Computed values

orthorhombic K<sub>2</sub>InGaSn<sub>4</sub> (space group P2<sub>1</sub>2<sub>1</sub>2<sub>1</sub>), (001)-oriented surface | r2SCAN+rVV10 | work function: 3.0 eV
cubic Li<sub>2</sub>MgAg (space group Fm-3m), (310)-oriented surface | r²SCAN | work function: 3.3 eV
orthorhombic Rh<sub>4</sub>Si<sub>3</sub>As (space group Cmc2<sub>1</sub>), (110)-oriented surface | r²SCAN | work function: 4.9 eV
α-ThSi2-type LaSi<sub>2</sub>, (110)-oriented surface | r²SCAN | work function: 3.5 eV
orthorhombic RaHg (space group Cmcm), (101)-oriented surface | r²SCAN | work function: 2.4 eV
HfZrOs2 (space group Fm-3m), (331) surface | r²SCAN | work function: 3.9 eV
tetragonal Mn<sub>3</sub>Co<sub>4</sub>Ge (space group I4/mmm), (112)-oriented surface | r²SCAN | work function: 4.0 eV
hexagonal Sc<sub>2</sub>VMoC<sub>4</sub> (space group P6<sub>3</sub>/mmc), (10-10)-oriented surface | GGA-PBEsol | work function: 3.4 eV
Zr3O2 (space group R-3c), (10-10) surface | r²SCAN | work function: 3.3 eV
hexagonal Mo<sub>2</sub>Zn<sub>3</sub>Ga (space group P6<sub>3</sub>/mmc), (21-30)-oriented surface | r²SCAN | work function: 4.3 eV
hexagonal HfN (space group P6<sub>3</sub>/mmc), (10-12)-oriented surface | GGA-PBEsol | work function: 3.5 eV; vs experiment: HfN (Fm-3m): work function = 3.7 eV
rhombohedral HfTi<sub>2</sub>Nb<sub>6</sub>Mo (space group R-3m), (01-12)-oriented surface | r²SCAN | work function: 3.6 eV
(112̄0) TbFe₆Ge₄ surface (space group #166) | r²SCAN | work function: 3.9 eV
ScTi3Mo2C6 (space group R-3m), (10-14) surface | r²SCAN | work function: 3.8 eV
cubic Ru<sub>3</sub>Ge<sub>4</sub>As<sub>3</sub> (space group Im-3m), (332)-oriented surface | r²SCAN | work function: 4.6 eV
tetragonal SrIr<sub>2</sub>As<sub>2</sub> (space group P4/nmm), (112)-oriented surface | r²SCAN | work function: 3.9 eV
orthorhombic NdCrB<sub>4</sub> (space group Cmmm), (130)-oriented surface | r²SCAN | work function: 4.0 eV
orthorhombic FeNi<sub>2</sub>Pt (space group Cmcm), (221)-oriented surface | r²SCAN | work function: 4.9 eV
TaTc (space group Pm-3m), (211) surface | r²SCAN | work function: 3.9 eV
tetragonal Ta<sub>5</sub>NbRe<sub>4</sub> (space group P4/mmm), (111)-oriented surface | r²SCAN | work function: 4.5 eV
orthorhombic SnAs<sub>2</sub> (space group Pnnm), (100)-oriented surface | r²SCAN | work function: 4.7 eV
half-Heusler HfIrBi, (110)-oriented surface | r2SCAN+rVV10 | work function: 4.1 eV
cubic YbSn<sub>3</sub> (space group Pm-3m), (110)-oriented surface | r²SCAN | work function: 3.6 eV
cubic PaRu<sub>3</sub>B (space group Pm-3m), (221)-oriented surface | r²SCAN | work function: 4.2 eV